Relaxed structures from a DFT study of CH3CHI adsorbed on Ru(0001) precovered with 5.9 CH3 per nm²

They can include metastable forms and reference structures, such as a clean host or a free molecule. Learned potentials proposed many of the starting structures, and made any amorphous part.

A slab (C8H22IRu64), relaxed in rev-vdW-DF2 with the first 32 atoms held:
95
Lattice="10.8425 0 0 -5.4212 9.3898 0 0 0 25" pbc="T T F"
Ru 0 1.565 6
Ru 2.711 1.565 6
Ru 5.421 1.565 6
Ru 8.132 1.565 6
Ru -1.355 3.912 6
Ru 1.355 3.912 6
Ru 4.066 3.912 6
Ru 6.777 3.912 6
Ru -2.711 6.26 6
Ru 0 6.26 6
Ru 2.711 6.26 6
Ru 5.421 6.26 6
Ru -4.066 8.607 6
Ru -1.355 8.607 6
Ru 1.355 8.607 6
Ru 4.066 8.607 6
Ru 1.355 0.783 8.138
Ru 4.066 0.783 8.138
Ru 6.777 0.783 8.138
Ru 9.487 0.783 8.138
Ru 0 3.13 8.138
Ru 2.711 3.13 8.138
Ru 5.421 3.13 8.138
Ru 8.132 3.13 8.138
Ru -1.355 5.477 8.138
Ru 1.355 5.477 8.138
Ru 4.066 5.477 8.138
Ru 6.777 5.477 8.138
Ru -2.711 7.825 8.138
Ru 0 7.825 8.138
Ru 2.711 7.825 8.138
Ru 5.421 7.825 8.138
Ru 2.72 1.557 10.25
Ru 8.135 1.561 10.249
Ru -2.71 6.274 10.246
Ru -0.005 1.567 10.276
Ru 5.442 1.567 10.262
Ru -1.329 3.899 10.268
Ru 1.347 3.908 10.263
Ru 4.085 3.913 10.273
Ru 6.767 3.904 10.272
Ru 0 6.258 10.253
Ru 2.716 6.258 10.255
Ru 5.428 6.259 10.259
Ru -4.05 8.589 10.265
Ru -1.356 8.596 10.256
Ru 1.366 8.619 10.273
Ru 4.059 8.615 10.269
Ru 1.386 0.787 12.303
Ru 4.094 0.784 12.311
Ru 2.707 3.115 12.307
Ru 8.13 3.16 12.311
Ru -1.375 5.456 12.307
Ru 1.373 5.49 12.329
Ru 4.026 5.494 12.33
Ru 6.834 5.468 12.315
Ru 0.003 7.817 12.3
Ru 2.683 7.78 12.331
Ru 5.396 7.849 12.335
Ru 9.523 0.719 12.362
Ru 6.801 0.774 12.376
Ru -0.003 3.122 12.398
Ru 5.41 3.197 12.385
Ru -2.658 7.839 12.492
C -2.689 4.733 14.003
C 2.648 6.188 14.101
C 4.737 9.132 14.215
H 5.204 8.084 14.306
H 8.074 3.701 14.425
H -1.725 5.149 14.387
C -2.506 7.78 14.389
C 6.789 0.638 14.53
C -0.183 3.154 14.549
C 5.328 3.775 14.479
H 7.358 5.335 14.49
H 1.75 5.641 14.491
H 3.526 5.673 14.547
I 2.811 1.519 14.555
H 2.606 7.2 14.557
H 5.562 4.823 14.714
H -0.365 7.478 14.727
H 0.01 0.393 14.76
H 3.798 9.035 14.779
H 5.799 0.925 14.908
H 7.545 1.327 14.939
H -1.158 2.774 14.881
H 4.347 3.571 14.919
H -0.045 4.173 14.943
H 1.594 9.015 14.896
H 0.574 2.52 15.016
H 6.077 3.136 14.971
H -3.441 7.882 14.975
C -1.32 7.599 15.279
H -1.452 6.708 15.925
H -1.207 8.458 15.966

A slab (C8H22IRu64), relaxed in rev-vdW-DF2 with the first 32 atoms held:
95
Lattice="10.8425 0 0 -5.4212 9.3898 0 0 0 25" pbc="T T F"
Ru 0 1.565 6
Ru 2.711 1.565 6
Ru 5.421 1.565 6
Ru 8.132 1.565 6
Ru -1.355 3.912 6
Ru 1.355 3.912 6
Ru 4.066 3.912 6
Ru 6.777 3.912 6
Ru -2.711 6.26 6
Ru 0 6.26 6
Ru 2.711 6.26 6
Ru 5.421 6.26 6
Ru -4.066 8.607 6
Ru -1.355 8.607 6
Ru 1.355 8.607 6
Ru 4.066 8.607 6
Ru 1.355 0.783 8.138
Ru 4.066 0.783 8.138
Ru 6.777 0.783 8.138
Ru 9.487 0.783 8.138
Ru 0 3.13 8.138
Ru 2.711 3.13 8.138
Ru 5.421 3.13 8.138
Ru 8.132 3.13 8.138
Ru -1.355 5.477 8.138
Ru 1.355 5.477 8.138
Ru 4.066 5.477 8.138
Ru 6.777 5.477 8.138
Ru -2.711 7.825 8.138
Ru 0 7.825 8.138
Ru 2.711 7.825 8.138
Ru 5.421 7.825 8.138
Ru 2.721 1.561 10.245
Ru 6.778 3.905 10.244
Ru -1.336 8.596 10.249
Ru 0.007 1.568 10.262
Ru 5.426 1.561 10.255
Ru 8.15 1.569 10.267
Ru -1.346 3.898 10.263
Ru 1.354 3.916 10.27
Ru 4.072 3.921 10.268
Ru -2.708 6.27 10.264
Ru 0 6.262 10.262
Ru 2.722 6.25 10.276
Ru 5.415 6.256 10.266
Ru -4.053 8.608 10.276
Ru 1.353 8.594 10.267
Ru 4.071 8.594 10.272
Ru 1.389 0.818 12.321
Ru 4.02 0.796 12.316
Ru 6.832 0.768 12.31
Ru 9.465 0.753 12.322
Ru 2.731 3.118 12.309
Ru 5.45 3.139 12.33
Ru 8.107 3.152 12.333
Ru 6.769 5.416 12.306
Ru -1.35 5.495 12.325
Ru 1.332 5.507 12.34
Ru 5.471 7.831 12.335
Ru 2.705 7.85 12.324
Ru -0.016 3.094 12.396
Ru 4.051 5.48 12.388
Ru -2.775 7.813 12.35
Ru -0.038 7.895 12.387
C 2.807 9.363 14.04
C 2.819 1.568 14.052
C 6.757 3.849 14.062
C -3.871 7.701 14.234
H 5.841 7.847 14.335
H 9.18 0.404 14.435
H 1.842 1.155 14.42
H 2.866 2.628 14.414
H 2.775 8.314 14.439
H 7.402 0.529 14.536
C 0.1 3.122 14.538
H 5.868 3.28 14.452
H 7.653 3.318 14.471
C 3.906 5.519 14.545
C -0.174 8.448 14.489
H 3.609 1.033 14.612
H 6.726 4.839 14.558
H 5.34 0.139 14.687
I -0.155 5.321 14.714
H -3.668 6.763 14.772
H -3.462 8.536 14.823
H 1.146 3.103 14.858
H 3.885 4.493 14.944
H 3.001 6.037 14.896
H -1.12 8.109 14.938
H 4.783 6.031 14.969
H 0.67 7.973 15.016
H 9.041 2.437 15.424
H -0.403 1.364 15.639
C -0.719 2.422 15.604
H -0.532 2.837 16.61

A slab (C8H22IRu64), relaxed in rev-vdW-DF2 with the first 32 atoms held:
95
Lattice="10.8425 0 0 -5.4212 9.3898 0 0 0 25" pbc="T T F"
Ru 0 1.565 6
Ru 2.711 1.565 6
Ru 5.421 1.565 6
Ru 8.132 1.565 6
Ru -1.355 3.912 6
Ru 1.355 3.912 6
Ru 4.066 3.912 6
Ru 6.777 3.912 6
Ru -2.711 6.26 6
Ru 0 6.26 6
Ru 2.711 6.26 6
Ru 5.421 6.26 6
Ru -4.066 8.607 6
Ru -1.355 8.607 6
Ru 1.355 8.607 6
Ru 4.066 8.607 6
Ru 1.355 0.783 8.138
Ru 4.066 0.783 8.138
Ru 6.777 0.783 8.138
Ru 9.487 0.783 8.138
Ru 0 3.13 8.138
Ru 2.711 3.13 8.138
Ru 5.421 3.13 8.138
Ru 8.132 3.13 8.138
Ru -1.355 5.477 8.138
Ru 1.355 5.477 8.138
Ru 4.066 5.477 8.138
Ru 6.777 5.477 8.138
Ru -2.711 7.825 8.138
Ru 0 7.825 8.138
Ru 2.711 7.825 8.138
Ru 5.421 7.825 8.138
Ru -0.02 1.586 10.236
Ru -0.001 6.261 10.244
Ru -1.345 8.596 10.244
Ru 2.72 1.565 10.266
Ru 5.422 1.56 10.273
Ru 8.161 1.561 10.299
Ru -1.343 3.893 10.284
Ru 1.352 3.913 10.286
Ru 4.072 3.92 10.265
Ru 6.782 3.914 10.251
Ru 2.724 6.249 10.265
Ru 5.427 6.249 10.265
Ru -2.705 6.269 10.264
Ru -4.048 8.602 10.267
Ru 1.346 8.6 10.265
Ru 4.068 8.629 10.264
Ru 1.325 0.783 12.288
Ru 4.012 0.848 12.339
Ru 6.75 0.75 12.333
Ru 2.746 3.109 12.331
Ru 8.095 3.148 12.348
Ru 5.464 3.154 12.311
Ru 6.789 5.439 12.325
Ru -1.349 5.503 12.304
Ru 1.356 5.505 12.309
Ru 2.737 7.831 12.303
Ru 5.439 7.806 12.29
Ru 4.07 5.476 12.369
Ru -2.735 7.824 12.364
Ru 0.003 7.904 12.354
Ru 9.451 0.719 12.516
Ru -0.003 3.143 12.491
C -0.018 1.553 13.82
H 1.002 0.829 13.979
C 6.918 3.939 14.098
C 3.558 1.95 14.21
H 2.932 7.883 14.22
C 3.642 8.787 14.192
C 0.382 8.909 14.239
H 6.41 0.485 14.337
H 2.863 2.847 14.341
H 7.835 3.453 14.52
H 6.93 4.987 14.488
C 4.062 5.509 14.533
C -3.074 7.696 14.491
H 6.051 3.438 14.569
I 0.007 5.014 14.594
H 4.567 8.387 14.647
H 3.034 1.155 14.761
H 4.469 2.226 14.76
H -4.109 7.431 14.774
H 0.96 8.171 14.817
H -0.557 9.129 14.761
H 8.585 0.075 14.916
H 4.268 4.511 14.94
H 3.083 5.832 14.915
H 4.832 6.196 14.916
H -2.403 6.937 14.919
H -2.847 8.67 14.952
C -0.23 1.714 15.32
H -1.167 2.248 15.538
H -0.265 0.734 15.826
H 0.6 2.28 15.774

A slab (C8H22IRu64), relaxed in rev-vdW-DF2 with the first 32 atoms held:
95
Lattice="10.8425 0 0 -5.4212 9.3898 0 0 0 25" pbc="T T F"
Ru 0 1.565 6
Ru 2.711 1.565 6
Ru 5.421 1.565 6
Ru 8.132 1.565 6
Ru -1.355 3.912 6
Ru 1.355 3.912 6
Ru 4.066 3.912 6
Ru 6.777 3.912 6
Ru -2.711 6.26 6
Ru 0 6.26 6
Ru 2.711 6.26 6
Ru 5.421 6.26 6
Ru -4.066 8.607 6
Ru -1.355 8.607 6
Ru 1.355 8.607 6
Ru 4.066 8.607 6
Ru 1.355 0.783 8.138
Ru 4.066 0.783 8.138
Ru 6.777 0.783 8.138
Ru 9.487 0.783 8.138
Ru 0 3.13 8.138
Ru 2.711 3.13 8.138
Ru 5.421 3.13 8.138
Ru 8.132 3.13 8.138
Ru -1.355 5.477 8.138
Ru 1.355 5.477 8.138
Ru 4.066 5.477 8.138
Ru 6.777 5.477 8.138
Ru -2.711 7.825 8.138
Ru 0 7.825 8.138
Ru 2.711 7.825 8.138
Ru 5.421 7.825 8.138
Ru 6.785 3.916 10.245
Ru 0.011 1.575 10.259
Ru 2.717 1.558 10.27
Ru 5.419 1.561 10.261
Ru 8.145 1.575 10.263
Ru -1.342 3.904 10.263
Ru 1.356 3.916 10.276
Ru 4.072 3.92 10.269
Ru 2.721 6.246 10.272
Ru -2.7 6.265 10.27
Ru 0.008 6.263 10.266
Ru 5.416 6.254 10.263
Ru -4.057 8.606 10.251
Ru -1.337 8.598 10.256
Ru 1.347 8.601 10.266
Ru 4.07 8.595 10.257
Ru 1.336 0.734 12.326
Ru 6.824 0.778 12.317
Ru 9.453 0.761 12.307
Ru 4.043 0.85 12.345
Ru 2.733 3.107 12.318
Ru 5.484 3.161 12.313
Ru 8.115 3.162 12.335
Ru -1.331 5.495 12.333
Ru 1.345 5.51 12.341
Ru 6.778 5.453 12.324
Ru 5.457 7.826 12.317
Ru -2.738 7.856 12.332
Ru 2.711 7.855 12.312
Ru 0.002 3.07 12.388
Ru 4.066 5.499 12.387
Ru -0.034 7.898 12.392
C 2.772 9.368 14.03
C 6.862 3.993 14.07
C -4.108 8.572 14.074
C 3.639 1.908 14.219
H 3.072 2.889 14.311
H 9.126 0.431 14.441
H 6.9 5.051 14.448
H 2.744 8.322 14.435
H 1.283 0.219 14.491
H 7.345 0.524 14.508
C 0.195 2.988 14.517
H 7.78 3.506 14.483
C 3.993 5.636 14.545
H -3.214 8.073 14.521
H 5.841 8.05 14.499
C -0.195 8.343 14.51
H 5.994 3.52 14.569
I -0.027 5.206 14.708
H 5.244 0.023 14.756
H 3.054 1.191 14.817
H 4.579 2.116 14.753
H 1.247 2.918 14.821
H 3.064 6.104 14.903
H 4.844 6.215 14.934
H -1.116 7.927 14.949
H 4.049 4.626 14.98
H 0.672 7.885 15.016
H 9.112 2.408 15.42
H -0.39 1.261 15.639
C -0.649 2.333 15.594
H -0.432 2.745 16.595
